DFT results

| formula | space group | method | formation energy per atom [eV atom⁻¹] |
|---|---|---|---|
| InZnCsBr₅Cl | P1 | DFT-r2SCAN | -1.41 |